Calculated properties

## reduced-density amorphous InGaZnO4 (ρ = 5.53 g cm⁻³), In atom (bonded to 5 O; 3.88 Å from the defect) at an O vacancy holding one H (charge +1; as H on metal; the missing O was bonded to 1 In, 1 Ga and 1 Zn; nearest metals Ga at 1.7 Å, Zn at 2.0 Å, In at 2.3 Å, Ga at 2.8 Å and Ga at 3.3 Å)
r2SCAN results
remark: not checked against measurements; a learned potential made the glass; includes a lasting rearrangement of the glass; without the cell's charged background, about 0.2 eV higher per unit of positive charge; with the core hole its sign may differ
initial-state contribution to the In 1s binding energy shift from the average over In atoms in the defect-free film: 0.09 eV
initial-state In 1s core-level shift (CLS) from the same atom's binding energy in the pristine structure: 0.20 eV

## O-loss channel forming FeF2⁻ in DEA to gaseous FeOF2
B2GP-PLYP-D3(BJ)//ωB97X-D3(BJ) results
remark: not checked against measurements; the double hybrid and the other functionals disagree; spin-contaminated; an electronic state is unsure
Eth (thermochemical, 0 K): -0.35 eV

## amorphous SiO2 with 4.1 OH/nm², band of the wag of SiH2 bonded to two O (mixed with the bend of OH bonded to Si; antisymmetric Si-O stretch of O bonded to two Si; one mode per cell) at the reacting site after the step O-H* + O-SiH3* → (O)2SiH2* + H2 (earlier: SiH3(NiPr2) binds at O-H and loses NiPr2 as HNiPr2), in-plane cell area of 1.5 nm²
r²SCAN+rVV10 results
remark: one small patch, and a learned potential made the glass; the product may have lower forms
participation of the named motion in the band: 28 %

## gas-phase dissociation RhCp2 → RhCp + Cp
ωB97M-V//ωB97X-D3(BJ) results
remark: not checked against measurements
bond strength (BDE, 0 K): 3.68 eV

## 3C-SiC (F-43m), hydrogen-vacancy pair (H_i–Va_Si), 3C polytype, charge -1, spin 1, about C3v symmetry, nucleus: C with 4 Si at 1.88 to 1.91 Å, 2.97 Å from the atom with the most spin, mean of 6 alike
HSE06 results
smallest-magnitude principal component of the carbon-13 HFC tensor: 5.07 MHz
A(¹³C) principal value (second largest in magnitude): 5.11 MHz
largest-magnitude principal component of the carbon-13 HFC tensor: 10.4 MHz
core polarisation term of the ¹³C isotropic HFCC: -1.72 MHz

## gas-phase reaction GaBr3(NH3) → GaBr3 + NH3
PBE0-D3(BJ) results
d(Ga-N) to the leaving ligand in the reactant: 2.066 Å
total WMBO to the leaving ligand: 0.44
relaxed stretching force constant of the bond being broken: 119 N/m
Q_Bader(L), L = leaving ligand, reactant geometry: 0.16 e
vertical bond dissociation energy, electronic energy only: 153 kJ mol⁻¹

## vacant O site near the boundary between non-crystalline HfO2 and non-crystalline InGaZnO4, distance to interface 1 = 1.4 Å, in a-InGaZnO4, nearest neighbors 1 × Ga, 2 × Zn
TASK results
remark: one site in one model; one charge is only metastable; the glass itself may hold the carrier; includes a wider rearrangement of the stack; the carrier is trapped on other atoms nearby; not converged with the cell's size; a lower structure may be missing; the same calculation in HSE06 missed its lab check
E(+2/+1) − EV, with EV of amorphous InGaZnO4: 2.75 eV

## gas-phase dissociative ionization e⁻ + GeCl2(OiPr) → GeCl2 + OiPr⁺ (rearranged) + 2 e⁻
ωB97M-V//ωB97X-D3(BJ) results
remark: not checked against measurements
Eth (thermochemical, 0 K): 7.26 eV

## the gas-phase dissociation GeMeBr3⁺ → GeMeBr2 + Br⁺
ωB97M-V//ωB97X-D3(BJ) results
remark: not checked against measurements
dissociation energy at 0 K: 5.06 eV

## monoclinic HfO2, nitrogen incorporated on the oxygen sublattice, O site surrounded by 3 Hf atoms averaging 2.08 Å away, m_tot(q = +1) = 0 μB, m_tot(q = 0) = 1 μB
r2SCAN results
remark: one charge is never the lowest (negative U); a lower electronic state was found; one vibration describes it poorly; the host also self-traps holes; such barriers missed their lab check, and real ones can be far lower
classical h⁺ capture barrier (CCD curve crossing, q_initial = 0): 0.39 eV

## aqueous half-reaction [MoOF(OH)2(H2O)2] + H⁺ + e⁻ ⇌ [MoF(OH)3(H2O)2]
LC-ωPBE-D3(BJ)/SMD//B3LYP-D4 with no outer waters results
remark: the same calculation in ωB97M-V/SMD missed its lab check; the method's mean absolute error on like measurements is 0.44 V
standard electrode potential vs SHE: -0.20 V

## Al2O3/As-terminated GaAs(001), Al atom (bonded to 3 O at 1.80 to 1.82 Å and 1 As at 2.41 Å; 0.9 Å into the amorphous Al2O3 from the interface) in a stack
HSE06 results
remark: one small model of the interface
IAO partial charge on Al in the ground state: 1.08 e